First-principles data

wurtzite AlN, Hf–H complex (Hf_{Al}–H_{i}), charge -1, spin 1/2, about C1 symmetry, nucleus: Al with 4 N at 1.87 to 1.90 Å, 5.38 Å from the atom with the most spin / HSE06 (remark: the isotropic part lacks core polarization) / ²⁷Al Fermi contact coupling A_iso 31.3 MHz / axial part b of the aluminum-27 hyperfine interaction (A∥ = A_iso + 2b) 1.24 MHz
theta-Al2O3 (C2/m, monoclinic), N–vacancy complex (N_{O}–V_{Al}), charge -1, spin 1/2, on the Al site with 4 O at a mean 1.77 Å and the O site with 3 Al at a mean 1.79 Å, about C1 symmetry, nucleus: Al with 3 O at 1.74 to 1.78 Å and 1 N at 1.89 Å, 1.89 Å from the atom with the most spin / DD-PBE0 on HSE06 geometries (remark: this charge is never the stable one; the isotropic part lacks core polarization) / ²⁷Al Fermi contact coupling A_iso -17.3 MHz / axial part b of the aluminum-27 hyperfine interaction (A∥ = A_iso + 2b) 2.27 MHz